{"formula": "reaction Ru(cymene)(chd)* + O* → Ru(cyclo[C(C(CH3)2)CHCHC(CH3)CHCH])(chd)* + OH* on Ru(0001)", "case": "chd: 1,3-cyclohexadiene, cymene: p-cymene", "xc": "harmonic transition-state theory on RPBE//rev-vdW-DF2", "log10 of the forward rate constant in site⁻¹ s⁻¹ at 200 °C and unit coverages": -3.0, "log10 of the forward rate constant in site⁻¹ s⁻¹ at 300 °C and unit coverages": -0.2, "log10 of the forward rate constant in site⁻¹ s⁻¹ at 400 °C and unit coverages": 1.8}